Calculated properties

crystal, symmetry, case, functional, remark, substitution energy [eV]
InHS, P-1, "As_S, on 1 of 8 sublattice sites", HSE06+D3(BJ), doubtful: it includes the strain energy of another functional's geometry, 2.41